{"formula": "AgBiO2", "sg": "P63/mmc", "xc": "DFT-PBEsol", "density ρ [g/cm³]": 7.982, "mean nearest-neighbour (NN) spacing [Å]": 2.121, "lattice parameter a [Å]": 3.646, "unit cell dimension c [Å]": 12.61, "Bi-site bond length averaged over the 6 nearest neighbours [Å]": 2.384}
{"formula": "TaNbP2", "sg": "Pc", "case": "Pc order with 75% unlike pairs", "xc": "PET-OMat-S (machine-learned potential)", "V/N [Å3/atom]": 16}
{"formula": "Sr2RuPbO6", "sg": "P4/mmm", "xc": "DFT-PBE", "E_f [eV per atom]": -1.7}
{"formula": "Nb2S5", "sg": "P2/m, no. 10", "xc": "DFT-PBE", "remark": "without LO-TO splitting", "highest Γ-point phonon frequency [1/cm]": 383}
{"formula": "InCl3", "case": "sheet", "xc": "DFT-PBEsol", "E_vac − E_CBM [eV]": 4.2}
{"formula": "NbMoN2", "sg": "R-3m, no. 166", "xc": "DFT-PBE", "remark": "doubtful: it includes the strain energy of another functional's geometry", "E_f [eV per atom]": -0.7}
{"formula": "β-Zn2V2O7", "case": "uniaxial [100] strain of -3.6%, laterally clamped", "xc": "DFT (LDA)", "calculated band gap [eV]": 1.6}
{"formula": "In2GaAlO6", "sg": "Cm, no. 8", "case": "+3% biaxial strain parallel to (001), zero out-of-plane strain", "xc": "DFT-PBE", "elastic strain energy [meV per atom]": 16.20, "mean in-plane stress σ∥ (positive = tensile) [GPa]": 7.133}